MgCd4O5 (space group I-4, no. 82)
functional: r²SCAN
formation energy: -1.50 eV per atom

HfTi2Pt4Sb4 (space group I-42m, no. 121), temperature: 600 K
functional: r²SCAN
frequency below which heat is carried (50%): 41 cm-1
frequency below which heat is carried (90%): 82 cm-1